Calculated properties

ordered MgS₀.₂Te₀.₆Se₀.₂ in Cm, no. 8 by HSE => alloy formation enthalpy from the Imm2 parent compounds Mg₅SSe₄ and Mg₅STe₄ 6.781 meV atom⁻¹